Q: What does PET-OMat-S (machine-learned potential) give for Fe3CoNi12 (P4/mmm)?
A: The lowest optical phonon frequency at Γ (imaginary shown as negative) is 87.43 cm-1.